DFT results

| Formula | Symmetry | Case | Functional | Result |
|---|---|---|---|---|
| ordered ZrSn₀.₅Ge₀.₅O₄ | Cmmm, No. 65 | - | GGA-PBEsol | zero-frequency electronic refractive index (directional average) 2.198 |
| AgMgCl₃ | R-3, No. 148 | +3% (0001) biaxial strain | r²SCAN | zero-frequency electronic refractive index (directional average) 1.796; birefringence n∥ − n⊥ relative to the optic axis -0.085 |
| ordered Sc₀.₅In₀.₂₅Al₀.₂₅N | P2/m, No. 10 | - | GGA-PBEsol | zero-frequency electronic refractive index (directional average) 2.915 |
| Hf₂PbBaO₆ | Imm2, No. 44 | - | GGA-PBEsol | zero-frequency electronic refractive index (directional average) 2.320 |